Computed values

When Rh(cyclo[C(CHCH3)CHCHCHCH])(chd) adsorbed on Rh(111) (chd: 1,3-cyclohexadiene) is calculated with rev-vdW-DF2, the shortest bond from adsorbate Rh to surface Rh is 2.40 angstrom, the nearest surface Rh distance from adsorbate C is 2.08 angstrom, the d_max(C-C) within the adsorbate is 1.53 angstrom and the longest intra-adsorbate Rh-C bond length is 2.18 angstrom.